crystal	space group	system	functional	remark	result	observed
Zn₂PAs₃	Cmc2₁	-	DFT (PBEsol)	-	calculated smallest direct gap 0.450 eV	-
Bi₂InAu₂Ag	P-4m2	-	DFT-LDA	-	density of states within about 0.2 eV of the Fermi level 0.402 states/eV per atom	-
InAu₂PdAg	P3m1	-	r2SCAN meta-GGA	doubtful: it includes the strain energy of another functional's geometry	energy of formation -0.15 eV/atom	-
HfMoCN	P3m1	-	PET-OMat-S (machine-learned potential)	-	lowest optical phonon at the zone centre (negative if imaginary) 65.59 cm⁻¹	-
Zr₃PbBa₂O₉	C2	ε_biax = +2.4% in the (100) plane	DFT-LDA	-	hole mass (harmonic mean over directions) 1.436 m_e	-
Pu₄As₃P	Pm-3m	-	DFT (PBEsol)	-	energy of formation -1.18 eV/atom	-
AgAu₆Ta	C2/m	-	DFT (PBEsol)	-	density of states within about 0.2 eV of the Fermi level 0.362 states/eV per atom	-
PdNi5	P-62m	on the lattice of MnNi5	PET-OMat-S (machine-learned potential)	-	elastic constant C44 58.94 GPa; Poisson's ratio (Hill average) 0.355; longitudinal speed of sound in a polycrystal 5.844 km/s; transverse speed of sound in a polycrystal 2.770 km/s; elastic Debye temperature 415.9 K	-
SbS₂	C2/m	ε_biax = -3% in the (001) plane	DFT-LDA	-	calculated band gap 0.95 eV	-
L12 SnPt₃	Pm-3m	+5.4% shear deformation between [110] and [001]	PET-MAD-S 1.6 (machine-learned potential)	-	energy relative to the unstrained cell 10.07 meV/atom; shear stress 3.722 GPa	-
Al₄Ga₂Sb₃As₃	P3m1	-	MACE-MPA-0 (machine-learned potential)	-	elastic constant C44 24.56 GPa; Poisson's ratio (Hill average) 0.298; Vickers hardness (empirical estimate) 4.214 GPa; longitudinal speed of sound in a polycrystal 4.702 km/s; transverse speed of sound in a polycrystal 2.522 km/s; elastic Debye temperature 281.5 K	-
stannite Cu2ZnGeS4	I-42m	-	revPBE0	-	calculated smallest direct gap 2.397 eV; median energy of the optical transitions 7.272 eV	band gap = 2.25 eV (stannite, 300 K, direct)
Si₄Ge₃Sn	Amm2	P = 2 GPa	GFN1-xTB (tight binding)	-	volume 23.3 Å³/atom	-
Ca₂TeF₂	P-3m1	ε_biax = -1.5% in the (11-20) plane	DFT-LDA	-	energy relative to the unstrained cell 3.472 meV/atom; mean in-plane stress, positive in tension -1.891 GPa	-
Heusler GaMnCo₂	-	uniaxial strain ∥ [110]: -2.4%, transverse dimensions constant	DFT (PBEsol)	-	mean distance to the nearest neighbour 2.400 Å; shortest distance from Ga to its first shell of neighbours 2.401 Å; longest distance from Ga to its first shell of neighbours 2.438 Å	-
Mg₅TeSe₄	Immm	ε_biax = -1% in the (100) plane	r2SCAN meta-GGA	-	calculated smallest direct gap 1.567 eV	-
silver dithionate	P2₁/m	-	EV93	-	mean electron mass 1.19 m_e	-
Au₂ZnRh₂Y₃	Ama2	+3% shear deformation between [100] and [001]	PET-MAD-S 1.6 (machine-learned potential)	-	energy relative to the unstrained cell 2.481 meV/atom; shear stress 1.280 GPa	-
cubic zinc sulfide	-	-	TPSS	doubtful: it includes the strain energy of another functional's geometry	energy relative to the P63mc structure 0.15 meV/atom	-
ZnSnPb₂Se₄	Pm	with the lattice vectors of Pb₂SnZnS₄	DFT (PBEsol)	-	onset of strong absorption (10 per μm) 1.576 eV; reflectance at 589 nm 43.26 %; refractive index at 589 nm 4.393; extinction coefficient at 589 nm 1.373; refractive index at 193 nm 1.303; extinction coefficient at 193 nm 2.086	-
Sc₄SbTe₄	C2/m	+1% uniaxial strain parallel to [001]	PET-OMAD-S (machine-learned potential)	-	volume 26.8 Å³/atom	-
1T-PdSe2	P-3m1	-	BLYP	doubtful: it includes the strain energy of another functional's geometry	energy of formation -0.11 eV/atom	-
BaTi2ZrO6	P4/mmm	-	rMS-RPBEl	-	density of states within about 0.2 eV of the Fermi level 0.487 states/eV per atom	-
c-titanium disulfide	-	ε_biax = -2% in the (110) plane	r2SCAN meta-GGA	-	energy relative to the unstrained cell 6.541 meV/atom; mean in-plane stress, positive in tension -2.500 GPa	-
HfTl₂MgTe₄	P4₂/mcm	-	SCAN	-	density of states within about 0.4 eV of the Fermi level 0.223 states/eV per atom	-
MgPt4Zn3	I4/mmm	-	PET-OMAD-S (machine-learned potential)	-	elastic constant C44 82.76 GPa; Poisson's ratio (Hill average) 0.324; longitudinal speed of sound in a polycrystal 4.227 km/s; transverse speed of sound in a polycrystal 2.158 km/s; elastic Debye temperature 296.9 K	-
BiSrCs	P4/nmm	P = 3 GPa	PBEsol+D3(BJ)	-	hole mass (harmonic mean over directions) 0.565 m_e	-
CuPdTi₄	P4/mmm	-	r2SCAN meta-GGA	-	bulk modulus 142 GPa	-
NbTaCaBaO₆	F-43m	-	r2SCAN meta-GGA	-	lattice constant a 8.100 Å; density 6.841 g/cm³; mean distance to the nearest neighbour 2.183 Å; shortest distance from Ca to its first shell of neighbours 2.864 Å; longest distance from Ca to its first shell of neighbours 2.864 Å	-
InPd₅Co₄	P4/mmm	-	DFT (PBEsol)	-	lowest optical phonon at the zone centre (negative if imaginary) 52.13 cm⁻¹	-
NiPd₅Ge₄	Pm	-	HSE06 hybrid DFT	-	volume 15.4 Å³/atom	-
Sn₇S₅Se₂	R-3m	-	PET-OMat-S (machine-learned potential)	-	energy of formation -0.43 eV/atom	-